[rev-vdW-DF2] bare Ir(111), band of the symmetric C-H stretch of CH2 bonded to C and Ir (mixed with the antisymmetric C-H stretch of CH3 bonded to C; one mode per cell) at the reacting site before the step ZnEt* → Zn* + Et* (earlier: ZnEt2 dissociates at its bond to Et), 1.0 nm² cell: mean length of the stretching bonds = 1.103 Å
[rev-vdW-DF2] hydroxylated α-cristobalite SiO2(101) (single silanols, 4.9 OH/nm²), band of the Si-O stretch of OH bonded to Si (mixed with the motion of the slab's own bonds; one mode per cell) at the reacting site before the step O-HfCl3* + H2Se → O-HfCl2(SeH)* + HCl (earlier: HfCl4 binds at O-H and loses Cl as HCl), cell area 1.6 nm²: mean length of the stretching bonds = 1.633 Å